Calculated properties

Crystal, Symmetry, Method, Result
C2H5LiO2, Pbca, r2SCAN+rVV10, elastic constant C44 10.0 GPa; elastic constant C55 4.3 GPa; elastic constant C66 12.0 GPa
BiSnPt2Ba, P21/m, r2SCAN+rVV10, elastic constant C46 -8.6 GPa
Bi3Se4Br, C2/m, r2SCAN+rVV10, elastic constant C11 54.3 GPa; elastic constant C12 26.9 GPa; elastic constant C13 19.1 GPa; elastic constant C22 79.6 GPa; elastic constant C23 17.3 GPa; elastic constant C33 60.6 GPa
Pb3La5As, P63/mcm, DFT-r2SCAN, elastic constant C11 111 GPa; elastic constant C12 32.9 GPa; elastic constant C13 31.1 GPa; elastic constant C33 64.4 GPa; elastic constant C44 23.6 GPa
SrCoC2O6, P-1, r2SCAN+U, elastic constant C11 185 GPa; elastic constant C12 83.0 GPa; elastic constant C13 66.3 GPa; elastic constant C22 185 GPa; elastic constant C23 67.2 GPa; elastic constant C33 99.1 GPa
ZnGeAsP, I212121, DFT-r2SCAN, elastic constant C11 121 GPa; elastic constant C12 53.4 GPa; elastic constant C13 54.6 GPa; elastic constant C22 123 GPa; elastic constant C23 54.6 GPa; elastic constant C33 122 GPa
TiInBa2S5, Cmc21, r2SCAN+rVV10, elastic constant C44 25.9 GPa; elastic constant C55 35.9 GPa; elastic constant C66 31.6 GPa
KAs2, C2/m, r2SCAN+rVV10, elastic constant C44 14.7 GPa; elastic constant C55 13.1 GPa; elastic constant C66 6.4 GPa; elastic constant C15 -3.4 GPa; elastic constant C25 -0.7 GPa; elastic constant C35 -3.6 GPa